First-principles data

Compound & Symmetry & Case & Method & Work function [eV] & experiment \\
\hline
VCr(110) slab & Imma, no. 74 & film 5.8 angstroms in thickness & DFT-r2SCAN & 3.94 & - \\
ordered Na$_{0.5}$Li$_{0.5}$NbSe$_2$(10-10) slab & P-3m1, no. 164 & film 6.1 angstroms in thickness & SOGGA & 4.36 & - \\
ε-TaN(10-10) slab & P-62m, no. 189 & film 12.0 angstroms in thickness & DFT-PBEsol & 4.47 & TaN (phase not stated): work function = 4.3 eV (film, approximate, gate metal) \\
Sc2NiGa & P4/mmm & (110) surface, 6.8 Å film & DFT-HSE06 & 3.78 & - \\